Computed values

Task: estimate the r²SCAN result for the (100) facet of ordered Ga0.2Al0.8P (I-4m2) (5.8 Å thick layer).
Answer: CBM depth below vacuum 5.10 eV

Task: estimate the BLYP result for a Ru atom occupying an In lattice site (site 4 of 4) in ordered In0.8Al0.2P (Cm) (sublattice concentration 1/12) (remark: doubtful).
Answer: total spin moment ms of the cell 0.964 μ_B and largest local magnetic moment (spin contribution) 0.446 μ_B

Task: estimate the GGA-PBEsol result for a neutral native Al interstitial in ordered Ba0.5Ca0.5Al2 (Pmmm) (24-site supercell).
Answer: DOS within ~0.4 eV of EF 0.530 states/eV per atom

Task: estimate the r²SCAN result for the (110) facet of CsCl-type YIr (4.8 Å thick layer).
Answer: mean nearest-neighbour distance 2.803 Å, film thickness t from the outermost nuclear positions 2.513 Å and closest atom–atom distance 2.803 Å